Calculated properties

formula, functional, remark, "dTS(Ir-Cl), breaking bond [Å]", "dTS(Cl-Si), forming bond [Å]", "ν_imag of the transition state (magnitude, slab frozen) [cm^-1]", "Q_ads^TS (Bader, net) [e]", zero-point energy contribution to the forward activation barrier [eV]
elementary step *IrCl3 + *Si(CH3)3 → *IrCl2 + *SiCl(CH3)3 on the Ir(111) surface, rev-vdW-DF2, -, 3.68, 2.50, 141, -0.34, -0.01
"IrCl3(ad) + SiCl3(ad) → IrCl2(ad) + SiCl4(ad) on IrSi(011) (Si termination, b < a < c)", rev-vdW-DF2, "the barrier may be far too high, as the path may not begin at the reactant's lowest pose; the path may not begin at the reactant's pose; further bonds break past the saddle", 2.61, 2.52, 85, -2.00, -0.01